Computed values

Task: estimate the DFT-r2SCAN result for cubic antiperovskite Ni3GaN.
Answer: calculated density 8.18 g/cm3, formation energy with respect to competing phases 91 meV per atom and DOS(EF) 0.31 per eV per atom

Q: What does DFT-r2SCAN give for PdPt3As5P3 (R3)?
A: The magnetic moment is 0.0 μB/atom.

Q: What does r2SCAN+rVV10 give for Tl2Ho5In(AsO4)8 (Pmm2)?
A: The electron effective mass m* is 0.45 m₀.

Q: What does DFT-r2SCAN give for the (110) surface of InTh4Te3 (Im-3m) (remark: on the ThTe side of (110), next to Th)?
A: The CH4 dissociation barrier starting from the gas-phase molecule at the r2SCAN level is 0.55 eV, the r2SCAN activation energy for dissociation of adsorbed CH4 is 0.74 eV, the energy of the CH4 dissociation transition state with the r2SCAN functional is 0.55 eV and the E_ads(dissociated CH4, adjacent fragments, r2SCAN) is -0.37 eV.

Task: estimate the r2SCAN+rVV10 result for the (001) surface of HfGaSb (P4/nmm).
Answer: surface energy per unit area 0.8 J/m2

Task: estimate the r2SCAN+rVV10 result for Mg2TlSn2As5 (P-4).
Answer: shear elastic modulus 23 GPa and E 61 GPa

Task: estimate the r2SCAN+rVV10 result for the (0001) surface of Sr5Pt2Cu2Sb4Cl2 (R-3m).
Answer: surface energy per unit area 0.2 J/m2

Task: estimate the DFT-r2SCAN result for BaSrCaH4Br2 (P4/nmm).
Answer: bulk modulus B 34 GPa

Q: What does r2SCAN+rVV10 give for arsenic(II) sulfide (C2/c)?
A: The calculated density is 3.54 g/cm3, the formation energy with respect to competing phases is -8 meV per atom and the cohesive energy Ec is 3.23 eV/atom.
Experimentally, As4S4 (realgar, P21/c) has a density of 3.6 g/cm³ (given as specific gravity).

Task: estimate the DFT-HSE06 result for Be2Si2C3 (I-4m2).
Answer: calculated min. direct gap 1.04 eV

Q: What does DFT-HSE06 give for KNaHfGeO5 (P21)?
A: The calculated min. direct gap is 5.34 eV.

Task: estimate the DFT-r2SCAN result for Zr2GaN (P63/mmc).
Answer: magnetic moment 0.0 μB/atom